Computed values

compound & system & method & remark & result \\
\hline
HI* dissociation into H* and I* on the Si-terminated (10-11) surface of hexagonal MoSi2 & - & harmonic transition-state theory on rev-vdW-DF2 & this method missed its lab check on barriers; the surface itself rearranges & log10 of the backward rate constant in site⁻¹ s⁻¹ at 300 °C and unit coverages -1.3 \\
SiHF3* → SiF3* + H* on Mo(321) & - & harmonic transition-state theory on RPBE//rev-vdW-DF2 & the path may rise further; it probably has a faster way to split; only an estimate, as no saddle converged & log10 of the backward rate constant in site⁻¹ s⁻¹ at 300 °C and unit coverages -3.6; log₁₀ of the surface reaction probability per collision from the gas phase at 300 °C -7.9 \\
the reaction SiH4* → SiH3* + H* on Si-terminated C54-TiSi2(111) precovered with 7.3 Cl per nm² & 1.36 nm² cell & harmonic transition-state theory on r2SCAN+rVV10//rev-vdW-DF2 & the same calculation in rev-vdW-DF2 missed its lab check on clean surfaces' barriers; the surface itself rearranges; the layer rearranges into a lower form than its reference; an adsorbed state may be short-lived; the layer has a lower arrangement that the search missed; counts from the reactant's rearranged layer; the top may be too high, as its layer is in a higher form than the reactant's; may include a further rebuilding of the surface & log10 of the backward rate constant in site⁻¹ s⁻¹ at 300 °C and unit coverages 1.8 \\
the reaction Si(CH3)3(OC(CH3)(CHC(CH3)(O)))* → Si(CH3)2(OC(CH3)(CHC(CH3)(O)))* + CH3* on Ru(0001) & - & harmonic transition-state theory on RPBE//rev-vdW-DF2 & - & log10 of the backward rate constant in site⁻¹ s⁻¹ at 300 °C and unit coverages 0.0; log₁₀ of the surface reaction probability per collision from the gas phase at 300 °C -20.8 \\
formation of cyclo[CH2CH2CH2CH2CH2CH2CH2CH]* and H* from cyclo[CH2CH2CH2CH2CH2CH2CH2CH2]* on the Ir(211) facet & - & harmonic transition-state theory on RPBE//rev-vdW-DF2 & - & log10 of the backward rate constant in site⁻¹ s⁻¹ at 300 °C and unit coverages 5.6; log₁₀ of the surface reaction probability per collision from the gas phase at 300 °C -9.4 \\
H abstraction from adsorbed BHOC(CH3)(CHC(CH3)(O)), giving BOC(CH3)(CHC(CH3)(O))* + H*, on Rh(211) & - & harmonic transition-state theory on RPBE//rev-vdW-DF2 & - & log10 of the backward rate constant in site⁻¹ s⁻¹ at 300 °C and unit coverages 7.8 \\